compound, symmetry, case, functional, volume [Å³/atom]
CdHg3Te4, R3m, at 0.5 GPa, HISS, 34.2
Cd5 Mg2 S1 Te6, R3m, -, DFT-r2SCAN, 33.2
Bi1 Cu1 K2, Cmcm, -, DFT-PBEsol, 33.1
Ge1 La1 Pt1, P63/mmc, -, DFT-PBEsol, 22.2
As1 Ga1 In2 Sb2, P-4m2, -, HISS, 30.1
ZrNi2Ag3, P6/mmm, -, DFT-r2SCAN, 16.5
Ta2NbRu, Fm-3m, -, DFT (LDA), 15.9
HfIrCuAl, F-43m, -, DFT-HSE06, 15.4
CsRbNaAlH6, F-43m, -1% biaxial strain in the (001) plane, AM05, 14.9
ordered In0.5Ga0.25Al0.25As, P-4m2, -, PET-OMat-S+D3(BJ) (machine-learned potential), 25.6
B1 Ca2 Co2 Si1, Immm, -, DFT (LDA), 16.9
As1 Cu3 S2 Se2, C2, -, MACE-MPA-0 (machine-learned potential), 20.3